First-principles data

At the r²SCAN+rVV10 level, rock-salt GdSb shows a K0 of 63 GPa. At the r2SCAN level, LiEuCu2P2 in P-3m1, no. 164 shows a K0 of 87 GPa. According to r2SCAN, Ti11IrB24 in R-3m has a K0 of 262 GPa. At the r2SCAN level, KAuO in I4/mmm, no. 139 shows a K0 of 35 GPa. At the r²SCAN+rVV10 level, Ba2TeSe3 in Immm, no. 71 shows a K0 of 40 GPa. According to r2SCAN, Ca7Ir16NbO48 in C2/m, no. 12 has a K0 of 123 GPa. According to r2SCAN, CaCu3S3 in R-3 has a K0 of 71 GPa. According to r2SCAN, Zr3BiN in Cmcm, no. 63 has a K0 of 131 GPa. At the r²SCAN+rVV10 level, SrTa4O11 in P6322, no. 182 shows a K0 of 189 GPa. According to r²SCAN+rVV10, ErSF in P4/nmm, no. 129 has a K0 of 126 GPa. At the r²SCAN+rVV10 level, Ga2SeS2 in I41md, no. 109 shows a K0 of 33 GPa. According to r2SCAN, CaLa8Ir4 in C2/m, no. 12 has a K0 of 35 GPa.